DFT results

| Compound | Theory | Remark | Result |
|---|---|---|---|
| Cu self-diffusion along the Σ7 (321)[-111] symmetric tilt grain boundary in fcc Cu | DFT (PBEsol) | the same calculation in r2SCAN missed its lab check | activation energy including any defect formation (along [-111]) 0.95 eV; activation energy including any defect formation (along [1-45]) 0.95 eV; activation energy in the easiest direction minus the bulk's -1.12 eV |
| bulk diffusion of B in fcc Rh | DFT (PBEsol) | the same calculation in r2SCAN missed its lab check | activation energy including any defect formation 2.31 eV |